In-Zn-O in the amorphous phase (In:Zn at. ratio 1:5), Zn atom (bonded to 4 O; 2.93 Å from the defect) at interstitial H (charge -1; as H on metal; nearest metals Zn at 1.7 Å, Zn at 1.7 Å, Zn at 2.9 Å, Zn at 3.1 Å and Zn at 3.2 Å) | HSE06 on r²SCAN geometries (remark: such values missed their lab check; a learned potential made the glass; usually not the lowest form at this charge) | ⁶⁷Zn quadrupole coupling constant (C_Q): -29.6 MHz
In-Zn-O in the amorphous phase (In:Zn at. ratio 2:1), Zn atom (bonded to 4 O; 3.02 Å from the defect) at an O vacancy (charge +2; the missing O was bonded to 2 In and 1 Zn; nearest metals In at 2.1 Å, Zn at 2.4 Å, In at 3.0 Å, Zn at 3.0 Å and In at 3.2 Å) | LAK on r²SCAN geometries (remark: such values missed their lab check; a learned potential made the glass; includes a lasting rearrangement of the glass) | ⁶⁷Zn quadrupole coupling constant (C_Q): 27.1 MHz
Ga-Zn-O in the amorphous phase (Ga:Zn at. ratio 1:1), Zn atom (bonded to 5 O; to 4 O without the defect; 3.54 Å from the defect) at interstitial H (charge -1; as H on metal; nearest metals Ga at 1.6 Å, Zn at 2.1 Å, Ga at 2.9 Å, Zn at 3.0 Å and Zn at 3.3 Å) | r2SCAN meta-GGA (remark: such values missed their lab check; a learned potential made the glass; usually not the lowest form at this charge) | ⁶⁷Zn quadrupole coupling constant (C_Q): 14.9 MHz | asymmetry parameter η of the electric field gradient tensor: 0.61
amorphous phase of In-Ga-Zn-O with 2:3:1 cation stoichiometry, Zn atom (with a share of the trapped electrons; neighbours O at 1.96 and 2.02 Å; H at 1.84 Å; nearest metal Ga at 2.46 Å; 1.58 Å from the defect) at an O vacancy holding one H (charge -1; as H on metal; the missing O was bonded to 1 In, 2 Ga and 1 Zn; nearest metals Zn at 1.6 Å, Ga at 2.0 Å, Ga at 2.1 Å, In at 2.5 Å and Ga at 2.9 Å) | HSE06 on r²SCAN geometries (remark: such values missed their lab check; a learned potential made the glass; it may ionize in a larger cell; metals trap two of the electrons, and in HSE06 such forms are almost never as stable as charge +1) | ⁶⁷Zn quadrupole coupling constant (C_Q): 21.6 MHz | asymmetry parameter η of the electric field gradient tensor: 0.68
In-Zn-O in the amorphous phase (In:Zn at. ratio 1:3), Zn atom (bonded to 4 O; 3.21 Å from the defect) at an O vacancy holding one H (charge +1; as H on metal; the missing O was bonded to 1 In and 3 Zn; nearest metals Zn at 1.7 Å, Zn at 2.2 Å, In at 2.2 Å, Zn at 2.5 Å and Zn at 3.2 Å) | LAK on r²SCAN geometries (remark: such values missed their lab check; a learned potential made the glass) | ⁶⁷Zn quadrupole coupling constant (C_Q): 26.0 MHz
amorphous InGaZnO4 of low density (5.53 g/cm³), Zn atom (bonded to 5 O; 2.41 Å from the defect) at interstitial H (charge +1; as a hydroxyl; nearest metals Zn at 2.4 Å, Ga at 2.7 Å, Zn at 2.8 Å, Ga at 2.8 Å and Zn at 2.9 Å) | HSE06 on r²SCAN geometries (remark: such values missed their lab check; a learned potential made the glass) | ⁶⁷Zn quadrupole coupling constant (C_Q): -25.8 MHz
Ga-Zn-O in the amorphous phase (Ga:Zn at. ratio 1:5), Zn atom (bonded to 4 O; 1.80 Å from the defect) at an O vacancy (charge +2; the missing O was bonded to 1 Ga and 3 Zn; nearest metals Zn at 1.8 Å, Zn at 2.1 Å, Zn at 2.3 Å, Ga at 2.5 Å and Zn at 3.2 Å) | LAK on r²SCAN geometries (remark: such values missed their lab check; a learned potential made the glass) | ⁶⁷Zn quadrupole coupling constant (C_Q): 19.2 MHz
Ga-Zn-O in the amorphous phase (Ga:Zn at. ratio 5:1), Zn atom (neighbours O at 1.88, 1.95, 2.00 and 2.07 Å; nearest metal Ga at 2.98 Å; 2.33 Å from the defect) at interstitial H (charge +1; as a hydroxyl; nearest metals Ga at 2.3 Å, Zn at 2.3 Å, Ga at 2.6 Å, Ga at 2.7 Å and Ga at 2.8 Å) | r2SCAN meta-GGA (remark: such values missed their lab check; a learned potential made the glass; includes a lasting rearrangement of the glass) | ⁶⁷Zn quadrupole coupling constant (C_Q): 25.2 MHz | asymmetry parameter η of the electric field gradient tensor: 0.62